Computed values

We ran GGA-PBEsol on Ba<sub>8</sub>NiPt<sub>3</sub> intermetallic (space group R-3m) and found that its C<sub>33</sub> is 15.49 GPa, its C<sub>44</sub> is 4.70 GPa, its highest Γ-point phonon frequency of the simulation cell is 109.5 1/cm, its alloy formation enthalpy from the R-3m parent compounds Ba<sub>2</sub>Pt and Ba<sub>2</sub>Ni is 2.679 meV atom⁻¹, its Poisson's ratio (Voigt–Reuss–Hill average) is 0.295 and its v<sub>L</sub> (polycrystal) is 2.054 km s⁻¹.
When HfV3C2N2 (space group P3m1) is calculated with LDA (remark: doubtful: it includes the strain energy of another functional's geometry), the heat of formation is -0.82 eV per atom.